Compound	Space group	Case	Functional	Remark	Result
α-cristobalite SiO2(101) with 4.9 Q³ silanols/nm²	-	C atom (in a molecule with no bond to the surface; bonded to 3 H and C; one of 2 alike) of intact adsorbed 3-hexyne, coverage 0.61 per nm²	r2SCAN ΔSCF on r2SCAN+rVV10 geometries	not checked against measurements	core-level C 1s binding-energy shift (relative to C bonded to 3 H and C in gaseous hexyne) -0.45 eV; initial-state part of the C 1s shift (relative to C bonded to 3 H and C in gaseous hexyne) 0.21 eV; final-state (screening) part of the C 1s shift (relative to C bonded to 3 H and C in gaseous hexyne) -0.66 eV
Hf substituting for Al at the 180° domain wall on (11-20) in wurtzite AlN	-	the armchair inversion boundary, charge +1, one defect per 107 Å² of wall	r2SCAN+rVV10	not checked against measurements; uncorrected for its images' field, which can attract the wall	E_bind (defect–wall, positive when attractive) 0.013 eV; magnitude of ΔE between the domains on either side of the wall 0.000 eV
amorphous InGaZnO4 of low density (4.75 g/cm³)	-	In atom (bonded to 5 O; 3.14 Å from the defect) at an O vacancy holding one H (charge -1; as H on metal; the missing O was bonded to 1 In, 1 Ga and 1 Zn; nearest metals In at 1.7 Å, Zn at 1.8 Å, Ga at 2.3 Å, In at 3.7 Å and In at 4.2 Å)	r2SCAN meta-GGA	not checked against measurements; a learned potential made the glass; metals trap two of the electrons, and in HSE06 such forms are almost never as stable as charge +1; without the cell's charged background, about 0.2 eV higher per unit of positive charge; with the core hole its sign may differ	initial-state In 1s core-level binding energy shift relative to the In average in the defect-free film -0.47 eV; In 1s BE shift (initial state only, same atom, defective minus pristine) 0.36 eV
organosilicate glass (SiCOH) with CH2 as a quarter of its bridges (modelled as Si32C16O48H32)	-	one H2O molecule	transition-state theory on r2SCAN on r2SCAN+rVV10 geometries	not checked against measurements; the glass is a bond-switching model; uncertain by an order of magnitude or more; a real film may be far more permeable	log10 permeability in mol/(m s Pa) at 200 °C (dilute-gas limit, median of 5 cells) -17.6; log10 permeability in mol/(m s Pa) at 400 °C (dilute-gas limit, median of 5 cells) -16.7
the aqueous oxidation of the Si-C bond of Si(OSiH3)3-CH3 (a cluster model of a low-k organosilicate) by H2O2 with F⁻	-	3 further explicit waters, etchant at 1 mol/L, its parts already together, multistep oxidation	LC-ωPBE-D3(BJ)/SMD//B3LYP-D4	this method missed its lab check; the change with temperature is unreliable	lg(k/s⁻¹) per bond from Eyring theory at 80 °C and c(preassociated etchant) = 1 mol/L -15.3
amorphous In-Ga mixed oxide with a molar In-to-Ga ratio of 1:1	-	O atom (bonded to 2 In and 1 Ga; 3.11 Å from the defect) at interstitial H (charge -1; as a hydroxyl; nearest metals Ga at 2.5 Å, In at 2.7 Å, Ga at 2.8 Å, In at 3.1 Å and Ga at 3.3 Å)	r2SCAN meta-GGA	not checked against measurements; a learned potential made the glass; it may ionize in a larger cell; metals trap two of the electrons, and in HSE06 such forms are almost never as stable as charge +1; includes a lasting rearrangement of the glass; without the cell's charged background, about 0.2 eV higher per unit of positive charge; with the core hole its sign may differ	initial-state O 1s core-level binding energy shift relative to the O average in the defect-free film -0.49 eV; O 1s BE shift (initial state only, same atom, defective minus pristine) 0.13 eV
calcium disilicide (CaSi2)	R-3m, no. 166	Cl interstitial defect (Cl_i)	r2SCAN meta-GGA	a host atom left its site as it relaxed	relaxation volume V_rel calculated with a supercell of 192 lattice sites 26.2 Å^3; separation between the defect atom and its nearest Ca neighbour 2.51 angstrom; Bader charge of the Cl defect atom -0.84 e
gaseous SiH3(NSi2H6)	-	name: trisilylamine (TSA)	ωB97M-V//ωB97X-D3(BJ)	not checked against measurements	IP_vert 9.73 eV; IP_ad 9.14 eV
fluorinated β-Ga2O3(010) with 11.6 F/nm²	-	ligand transfer F* + AlCl(CH3)2 → Cl* + AlF(CH3)2, which hands Cl to a top Ga atom (originally bonded to 3 F and 2 O), 1.37 nm² cell	transition-state theory on RPBE//r2SCAN+rVV10	r2SCAN+rVV10 missed its lab check on barriers; a higher saddle may lie on the way; a lower path may exist; the products lie above the transition state; the surface is metastable, as it has a lower form	log10 of the surface reaction rate constant in s⁻¹ at 150 °C, from the adsorbed state 8.3; log10 of the surface reaction rate constant in s⁻¹ at 250 °C, from the adsorbed state 9.3; log10 of the surface reaction rate constant in s⁻¹ at 350 °C, from the adsorbed state 9.9
Lu,Nb-codoped polar orthorhombic HfO2 (Pca2₁) with 6.25% Lu and 6.25% Nb on the cation sites	-	stress-free, one quasi-random Hf28Lu2Nb2O64 cell, uniform polarization reversal through the tetragonal structure	r2SCAN meta-GGA	not checked against measurements	polarization reversal barrier 69.3 meV per formula unit; ΔE(reversed − initial), same dopant site occupancy -2.3 meV per formula unit; switched charge density along c divided by two (Ps) 52.1 μC cm⁻²
uncovered W(110) vs. NH2/NH-terminated amorphous Si3N4 (4.3 and 4.3 per nm² respectively)	-	initial uptake of HfCl4 after the inhibitor HCOOH (100 Pa; a layer with a one-molecule gap in each cell wherever it stays), precursor at 10 Pa	transition-state theory on optB88-vdW//r2SCAN+rVV10 (no better than guessing on published processes)	r2SCAN+rVV10 missed its lab check on sticking probabilities; first steps on ideal surfaces, not a film's selectivity; one patch of a glass that a learned potential made; the slab has a lower form; this approach missed its lab check on selectivity; uptake on Si3N4 is rough; uptake on W(110) is rough	log10 of the uptake selectivity for W(110) over Si3N4 (ratio of rates) at 150 °C 0.0
gas-phase dissociative ionization e⁻ + ZnEt(SH) → Zn(SH) + C2H5⁺ + 2 e⁻	-	-	PBE0-D3(BJ)//ωB97X-D3(BJ)	not checked against measurements	thermodynamic energy threshold E_thr at 0 K 10.90 eV
process SiF2(NH2)(g) + e⁻ → SiF(NH2)(g) + F⁺(g) + 2e⁻	-	-	ωB97M-V//ωB97X-D3(BJ)	not checked against measurements	thermodynamic energy threshold E_thr at 0 K 21.78 eV
gas-phase dissociative ionization e⁻ + SbH2Et → SbH2⁺ + C2H5 + 2 e⁻	-	-	PBE0-D3(BJ)//ωB97X-D3(BJ)	not checked against measurements	thermodynamic energy threshold E_thr at 0 K 10.94 eV
bare W(110)	-	RuO4 adsorbed, 1.13 nm² cell, gas at 10 Pa	transition-state theory on rev-vdW-DF2//r2SCAN+rVV10	this method missed its lab check on desorption; a lower, reacted state exists	log10 of the fractional coverage of physisorbed or chemisorbed intact molecules in equilibrium with the gas at 250 °C, not counting reactions 0.0
MoO2 adsorbed on the Mo/N-terminated (001) surface of β-Mo2N	-	-	rev-vdW-DF2	-	ZPE change on adsorption 0.05 eV; sum of net atomic Bader charges over the adsorbate -1.00 e; Δφ on adsorption at 1.08 nm² per adsorbate 0.39 eV; wavenumber of the stiffest harmonic adsorbate mode 703 cm^-1
α-As2Te3	C2/m	C on As's site, on the 4i site with 3 Te neighbours at a mean 2.67 Å	DD-RSH-CAM	-	nearest-neighbor C-Te distance (charge state +1) 2.05 angstrom; distance of the C atom from the lattice site, charge +1 0.90 angstrom; nearest-neighbor C-Te distance (charge state 0) 2.08 angstrom; distance of the C atom from the lattice site, charge 0 0.80 angstrom
gas-phase abstraction from SiH3I by atomic hydrogen to form SiH3 and HI	-	-	ωB97X-D3(BJ)	-	entropy change from separated reactants to the transition state on the doublet potential energy surface at 298 K and 1 bar -69.2 J/(mol K); ΔZPE‡ (doublet, relative to separated reactants) 2.1 kJ/mol
diamond cubic silicon	-	substitutional Gd dopant (Gd_Si), charge +1, Gd relaxed off the site, no free-carrier scattering, 1e20 defects/cm³	r2SCAN + T-matrix and Boltzmann transport	this method missed its lab check on dopants that give free carriers	average inverse relaxation time for phonon-defect scattering at 1 THz (mass term only) 0.71 ns⁻¹; average inverse relaxation time for phonon-defect scattering at 1.5 THz (mass term only) 5.6 ns⁻¹; average inverse relaxation time for phonon-defect scattering at 2 THz (mass term only) 42 ns⁻¹; average inverse relaxation time for phonon-defect scattering at 3 THz (mass term only) 260 ns⁻¹; average inverse relaxation time for phonon-defect scattering at 4 THz (mass term only) 82 ns⁻¹; average inverse relaxation time for phonon-defect scattering at 6 THz (mass term only) 69 ns⁻¹
Si28B6P4O75 glass (a borophosphosilicate with Si, B and P in the atomic proportions 14:3:2)	-	reaction B-O + H2O → B-OH + H-O of one molecule with one B-O bond, at one 1.38 Å bond picked as typical, with the attacked B bonded to 3 O, and the leaving O to 1 B and 1 P at an angle of 142° to the bond	r2SCAN on r2SCAN+rVV10 geometries	barely checked against measurements; the glass is a bond-switching model; probably about 0.2 eV too low, to judge by coupled cluster on molecules	barrier height ΔE‡ relative to the infinitely separated molecule and glass 1.03 eV; Ea (from the molecule's lowest state next to the bond) 1.37 eV
the gas-phase dissociation 1,4-C6H4F2⁺ → C6H4F⁺ (SMILES Fc1cc[c]cc1) + F	-	parent molecule: 1,4-difluorobenzene	ωB97M-V//ωB97X-D3(BJ)	not checked against measurements	E_diss at 0 K 4.99 eV
Ti36Al54C10 with an amorphous structure	-	melt-quenched	DFT (PBEsol)	some light atoms bonded to each other; a learned potential made the glass	N(EF) 0.62 states/(eV atom)
H2O on clean β-Si3N4(0001)	-	coverage 0.67 per nm², intact	ωB97M-V//r2SCAN+rVV10	not checked against measurements; the search probably missed a loosely bound state; the surface is metastable, as it has a lower form; at best metastable, as a reacted form is lower in r2SCAN+rVV10	adsorption energy E_ads (negative = exothermic) 1.09 eV
Cl in place of one Mo atom 2.4 Å below the Si-terminated hexagonal MoSi2(10-11) surface	-	Cl relaxes off the site	BEEF-vdW on rescaled rev-vdW-DF2 geometries	the same calculation in rev-vdW-DF2 missed its lab check on pure metals; metastable, as a structure with a displaced host atom lies over 1 eV lower; reference state: a host atom moved far off its site	energy of the impurity at this site relative to the same kind of site 4.6 Å deep (negative means more stable here) 0.06 eV